First-principles data

Compound, Symmetry, Case, Functional, Remark, Result
Ag2InO4Sc, #164, -, MACE-MPA-0 (machine-learned potential), -, average volume per atom 15 A^3/atom
Ag14GaSn, Amm2, "neutral Ag vacancy (site 6 of 7), 32-atom cell, from the pure elements", SOGGA, doubtful: it includes the strain energy of another functional's geometry, formation enthalpy 0.8 eV
GeLa3Se2, #71, "neutral La vacancy (site 2 of 2), 30-site supercell", DFT (PBEsol), -, mean density of states in a window of roughly ±0.4 eV centred on E_F 0.364 states/eV per atom
Nb5Ru, P4/mmm, -, hybrid DFT (HSE06), -, calculated energy band gap 0.0 eV
CaRh2Si2, I4/mmm, "(100) surface, 8.1 Å film", SevenNet-0 (machine-learned potential), -, surface energy 1.3 J/m2
C3Ru2Ti5, #166, "neutral Ru vacancy, 40-site supercell", DFT (r2SCAN), -, mean density of states in a window of roughly ±0.4 eV centred on E_F 0.502 states/eV per atom
AuCa4Mg, #216, "Al atom occupying a Mg lattice site, site fraction 1/4", DFT (PBEsol), -, mean density of states in a window of roughly ±0.4 eV centred on E_F 0.899 states/eV per atom
HfInIr, #189, "(10-10) surface plane, 8.8 Å thick film", HSEsol, -, mean density of states in a window of roughly ±0.2 eV centred on E_F 0.203 states/eV per atom
Cd3SSe2, #157, -, RS-DDH, -, calculated largest eigenvalue gap in the neighborhood of the Fermi level 1.646 eV; calculated HOMO-LUMO energy gap ΔE_HL 1.646 eV
Ag2CdS4Sn, #31, -, DFT (PBEsol), -, average volume per atom 24 A^3/atom
Si7Sn5, #25, "neutral Si vacancy (site 4 of 7), 24-site supercell", DFT (PBEsol), -, M_tot per cell 0.084 μB; maximum spin magnetic moment on a single atom 0.008 μB
Ti3In2, R-3m, "(10-11) surface, 3.9 Å film", HISS, doubtful, work function Φ 4.2 eV
Cu2ZnZr, #225, "(110) surface plane, 8.7 Å thick film", HSE12s, -, calculated energy band gap 0.0 eV
GaPt2Y, #194, "(11-20) surface plane, 10.8 Å thick film", hybrid DFT (HSE06), -, work function Φ 3.9 eV
La2Cu4Ge3As, P4mm, "Si substituting for Ge (site 1 of 3), 1 in 9", r²SCAN+SOC, -, mean density of states in a window of roughly ±0.4 eV centred on E_F 0.212 states/eV per atom
YCu6O8Cl, Fm-3m, "neutral Y interstitial, 32-atom cell, from the pure elements", DFT (r2SCAN), -, formation enthalpy -5.0 eV